Calculated properties

| formula | symmetry | case | method | work function Φ [eV] | expt. |
|---|---|---|---|---|---|
| AuBi2 | - | thin film exposing the (111) face, thickness ≈ 8 Å, Sb substituted for the outermost Bi | r2SCAN+rVV10 | 4.63 | - |
| NiAs-type ZrTe | P63/mmc | (11-20) surface, 5.6 Å film | PBEsol | 3.81 | - |
| MoGeC2 | P3m1 | (11-20)-oriented surface, film thickness 4.8 Å | PBEsol | 4.68 | - |
| PtPb | P63/mmc | (11-20) surface, 6.5 Å film | PBE | 4.19 | - |
| Ta2W2Mo3 | C2/m | (110) surface, 4.4 Å film | r2SCAN | 4.42 | - |
| ZrTiGe2Si2 | C2 | (100)-oriented surface, film thickness 8.7 Å | r2SCAN | 4.04 | - |
| Mg3Cd | P6_3/mmc | (0001)-oriented surface, film thickness 10.2 Å | RPBE | 3.32 | - |
| TcO2 | P2_1/c | (010)-oriented surface, film thickness 7.1 Å | revPBE | 5.52 | - |
| GeC | - | neutral V_C defect in a sheet, simulation box of 32 atoms | RPBE+D3 | 3.99 | - |
| SrAl2Si2 | P-3m1 | (10-11) surface, 9.7 Å film | PBEsol | 3.61 | - |
| MnFeNi | I4mm | (110)-oriented surface, film thickness 3.4 Å | r2SCAN+rVV10 | 4.45 | - |
| HfTiN | Cmmm | (010)-oriented surface, film thickness 7.5 Å | PBEsol | 3.61 | - |
| RuIr | P-6m2 | (11-20) surface, 6.8 Å film | BLYP | 4.35 | - |
| D022 VNi3 | - | (100)-oriented surface, film thickness 3.5 Å | PBEsol | 4.93 | - |
| Cu3Ni | Pm-3m | (111) surface, 4.1 Å film | r2SCAN | 4.93 | - |
| AgAl | I41/amd | (001) surface, 8.4 Å film | WC | 4.49 | - |
| IrPtSi2 | Pmc2_1 | (010)-oriented surface, film thickness 6.1 Å | LDA | 3.76 | - |
| Ca3MnO4 | C2/m | (010)-oriented surface, film thickness 5.0 Å | PBEsol | 2.39 | - |
| WMo | Cmmm | (010)-oriented surface, film thickness 8.9 Å | rev-vdW-DF2 | 4.94 | - |
| Hf4ZnSi | I422 | (100) surface, 6.6 Å film | PBE | 3.14 | - |
| bcc Tl | - | (111)-oriented surface, film thickness 16.1 Å | PBEsol | 3.62 | Tl (β, Im-3m): work function 3.78 eV (polycrystal, 533 K, photoemission) |
| beta-FeB | Pnma | (001) surface, 7.9 Å film | PBE | 4.72 | FeB (Pnma): work function 3.6 eV |
| L12 LaTl3 | - | (111)-oriented surface, film thickness 11.1 Å | PBEsol | 3.52 | - |
| IrWO5 | Amm2 | (010)-oriented surface, film thickness 3.9 Å | PBE | 5.52 | - |